With PBEsol on HSE06 geometries, we obtain for an interstitial hydrogen atom next to silver on a lattice site (H_i–Ag_Si) in silicon-I (charge -1, spin 1/2, about Cs symmetry, nucleus: Si with 4 Si at 2.36 to 2.37 Å, 2.36 Å from the atom with the most spin, mean of 2 alike) (remark: not fully relaxed; the isotropic part lacks core polarization) an A_iso(²⁹Si) of -13.1 MHz and an A_dip(²⁹Si) (A∥ = A_iso + 2A_dip) of -3.42 MHz.

With DD-PBE0 on HSE06 geometries, we obtain for a nitrogen monovacancy next to phosphorus on the silicon site (V_N–P_Si) in beta-silicon nitride (No. 176) (charge -1, spin 1/2, on the N site with 3 Si at a mean 1.74 Å, about C1 symmetry, nucleus: Si with 4 N at 1.73 to 1.74 Å, 3.14 Å from the atom with the most spin) (remark: this charge is never the stable one; the isotropic part lacks core polarization) an A_iso(²⁹Si) of -34.8 MHz and an A_dip(²⁹Si) (A∥ = A_iso + 2A_dip) of -1.87 MHz.

With DD-PBE0 on HSE06 geometries, we obtain for a silicon monovacancy (V_Si) in 4H-silicon carbide (4H polytype, charge -1, spin 3/2, on the hexagonal site of Si, about C3v symmetry, nucleus: Si with 4 C at 1.88 to 1.89 Å, 4.74 Å from the atom with the most spin, mean of 3 alike) (remark: the isotropic part lacks core polarization) an A_iso(²⁹Si) of 0.56 MHz and an A_dip(²⁹Si) (A∥ = A_iso + 2A_dip) of -0.06 MHz.

Calculations on the oxygen self-interstitial next to germanium on the silicon site (O_i–Ge_Si) in α-quartz silica (charge -1, spin 1/2, about C1 symmetry, nucleus: Si with 4 O at 1.60 to 1.62 Å, 4.25 Å from the atom with the most spin) with HSE06 hybrid DFT (remark: the isotropic part lacks core polarization) yield an A_iso(²⁹Si) of 2.02 MHz and an A_dip(²⁹Si) (A∥ = A_iso + 2A_dip) of -0.08 MHz.

With PBEsol on HSE06 geometries, we obtain for an interstitial fluorine atom (F_i) in zinc-blende GeSi (an ordered alloy, charge 0, spin 1/2, about Cs symmetry, nucleus: Si with 4 Ge at 2.38 to 2.40 Å, 5.51 Å from the atom with the most spin, mean of 2 alike) (remark: this charge is never the stable one; the isotropic part lacks core polarization) an A_iso(²⁹Si) of -27.2 MHz and an A_dip(²⁹Si) (A∥ = A_iso + 2A_dip) of -2.19 MHz.